DFT results

| formula | system | functional | remark | result |
|---|---|---|---|---|
| atomic F adsorbed on α-quartz SiO2(10-10) with 7.6 vicinal silanols per nm² | coverage 0.76 per nm² | RPBE-D3//r2SCAN+rVV10 | the same calculation in r2SCAN+rVV10 missed its lab check | adsorption energy (negative if bound) -0.90 eV; adsorption energy (against half a free F2 molecule) 0.08 eV |
| Al atom adsorbed on the surface of a freestanding 1T-SnSe2 monolayer | - | DFT-HSE06 | the defect holds the carrier little better than the perfect sheet does; the same atoms are lower as another defect; such values missed their lab check | transition level above valence band (+2/+1) -0.35 eV; transition level below conduction band (+2/+1) 1.87 eV; transition level relative to the vacuum level (+2/+1) -6.93 eV |
| gas-phase reaction AlMe2Cl(NH3) → AlMe2Cl + NH3 | - | PBE0-D3(BJ) | - | Al-N distance to the leaving ligand in the reactant 2.049 Å; total Wiberg-Mayer bond order to the leaving ligand 0.40; relaxed force constant of the bond that breaks 112 N/m; Bader charge on the leaving ligand in the reactant 0.03 e; electronic dissociation energy to unrelaxed fragments 146 kJ/mol |
| β-Ga2O3 twin boundary with twin plane (-312) | - | DFT-r2SCAN | not checked against measurements | work of cleaving the perfect crystal on the boundary's planes 3.25 J/m² |
| 2H-WSe2 | gallium atom occupying a tungsten lattice site | DFT-HSE06 | not checked against measurements | zero phonon line (electron capture at charge 0) 0.96 eV; relaxation energy (electron capture at charge 0) 0.07 eV; emission peak if radiative (electron capture at charge 0) 0.89 eV; emission width at 300 K (electron capture at charge 0) 0.14 eV |
| melt-quenched amorphous InGaZnO4 (quench rate 3 K/ps) | O atom (bonded to 1 In, 2 Ga and 1 Zn; 2.77 Å from the defect) at an O vacancy holding two H (charge 0; as two H on metals; the missing O was bonded to 3 Ga; nearest metals Ga at 1.6 Å, Ga at 2.1 Å, Ga at 2.8 Å, Ga at 2.9 Å and Zn at 3.3 Å) | DFT-r2SCAN | such values missed their lab check; a learned potential made the glass; includes a lasting rearrangement of the glass; the sign means little, as η is near 1 | quadrupole coupling C_Q of ¹⁷O -2.70 MHz; field-gradient asymmetry η 0.97 |
| Si adatom overlayer on Ir(211) | 1.09 nm² cell | rev-vdW-DF2 | at best metastable in rev-vdW-DF2 | mean formation energy per adsorbate (16.4 per nm², against SiH4(g) and H2(g)) -1.03 eV |
| the reaction Ti(N(CH3)2)Cl2* → TiCl2* + N(CH3)2* on Si/Ti-terminated C54-TiSi2(131) (axes a < b < c) | - | harmonic transition-state theory on rev-vdW-DF2 | this method missed its lab check on barriers | log10 of the forward rate constant in s⁻¹ (200 °C) -0.6; log10 of the forward rate constant in s⁻¹ (300 °C) 1.6; log10 of the forward rate constant in s⁻¹ (400 °C) 3.1; log10 of the backward rate constant in s⁻¹ (300 °C, per site at unit coverages) 2.6 |